Computed values

compound & space group & case & experimental value & functional & remark & result \\
\hline
LaPd$_{2}$Ge$_{2}$ & I4/mmm & Ba-for-La substitution, 1/5 substitution & - & MACE-MPA-0 (machine-learned potential) & - & substitution energy 1.23 eV \\
CuAuTe & Cmcm & (010) face, 4.4-Å-thick slab & - & GGA-PBEsol & - & work function 4.01 eV \\
ordered Hf$_{0.75}$Zr$_{0.25}$O$_{2}$ & I-42m & - & - & PBE0 & - & theoretical widest gap near the Fermi level 6.869 eV; theoretical gap between filled and empty levels 6.869 eV \\
TiMo2TaS8 & Pmm2 & neutral S vacancy (next to 2 Mo and 1 Ti), 24-atom cell, from the pure elements & - & DFT-LDA & doubtful: it includes the strain energy of another functional's geometry & formation energy 2.62 eV \\
Lu$_{2}$AlGaO$_{6}$ & R3 & - & - & DFT-LDA & - & hole mass (harmonic mean over directions) 2.453 m_e \\
dhcp potassium & - & (10-10) face, 4.1-Å-thick slab & K (bcc, Im-3m): mean surface energy = 0.149 J/m² & GGA-PBE & - & surface energy 0.11 J/m2 \\
BaPtSi & - & (001) thin film, ~10 Å thick, indexed on the ordered crystal's axes, outermost Pt replaced by Ag & - & GGA-PBEsol & - & theoretical band gap 0.00 eV \\
LiAg2 & P-3m1 & (0001) surface, 13.7 Å film & - & rSCAN & - & density of states within about 0.2 eV of the Fermi level 0.285 states/eV per atom \\
HfNbNO$_{3}$ & P2$_{1}$ & (100) face, 14.9-Å-thick slab & - & r²SCAN & - & theoretical band gap 2.92 eV \\
ZrTaCN & R3m & - & - & PET-OMat-S (machine-learned potential) & - & volume 11.8 Å³/atom \\
TaSiC$_{2}$ & P6$_{3}$mc & neutral Si monovacancy, 32-atom simulation cell & - & GGA-PBEsol & - & mean outward shift of the defect site's first shell of neighbours 0.168 Å; largest shift of a host atom 0.191 Å \\
Zr2HfSnTe8 & P2/m & sheet, 1 layer & - & PET-OMAD-S (machine-learned potential) & doubtful: it includes the strain energy of another functional's geometry & formation energy -0.61 eV/atom \\